InGaZnO₄ in the amorphous phase, O atom (bonded to 1 In, 1 Ga and 1 Zn at 1.93 to 2.06 Å), quenched structure 6, no defects by r2SCAN meta-GGA (remark: such values missed their lab check; a learned potential made the glass) → ¹⁷O quadrupole coupling constant (C_Q) 4.67 MHz, quadrupolar asymmetry 0.81
amorphous mixed oxide of indium, gallium and zinc in the atomic proportions 4:1:1, O atom (bonded to 2 In, 1 Ga and 1 Zn at 1.92 to 2.53 Å), quenched structure 4, no defects by r2SCAN meta-GGA (remark: such values missed their lab check; a learned potential made the glass) → ¹⁷O quadrupole coupling constant (C_Q) 2.94 MHz, quadrupolar asymmetry 0.62